Crystal & Space group & Case & Method & Remark & Result & measured \\
\hline
MnCo3Al2 & P-3m1 & +3% axial strain in the [0001] direction & PET-OMat-S (machine-learned potential) & - & cell volume per atom 11.8 Å^3/atom & - \\
Sr4SeTe3 & Cmmm & +2.4% uniaxial strain along [100] & BLYP+D3 & doubtful & electron effective mass m* 0.34 m_0 & - \\
tiemannite (mercuric selenide) & - & - & sX-LDA & - & computed VBM–CBM gap 0.00 eV & band gap 0.0 eV (zero-gap material) \\
YbBiO4 & I41/amd & - & r²SCAN & doubtful: the cell is unstable against strain in DFT & single-crystal elastic constant C11 212.2 GPa; single-crystal elastic constant C12 58.22 GPa; single-crystal elastic constant C13 94.69 GPa; single-crystal elastic constant C33 303.2 GPa; single-crystal elastic constant C44 52.29 GPa & - \\
Ge3Cl2Br4 & P-3m1 & biaxial ε_∥ = +1.2%, (0001) plane & r2SCAN+rVV10 & - & cell volume per atom 28.2 Å^3/atom & - \\
Ga5P2AsSb2 & I-4m2 & biaxial ε_∥ = -1%, (001) plane & PET-MAD-S 1.6 (machine-learned potential) & - & strain energy E_s 1.577 meV per atom; half-trace of the in-plane stress tensor (compression negative) -1.062 GPa & - \\
Ba7Y3C2 & Cmmm & - & GGA-PBEsol & without LO-TO splitting & highest-frequency Γ mode without LO–TO splitting 333 1/cm & - \\
Mg2LaSmCu4 & P-6m2 & +0.5% axial strain in the [0001] direction & HSE & - & net magnetic moment μ 0.77 Bohr magnetons per atom & - \\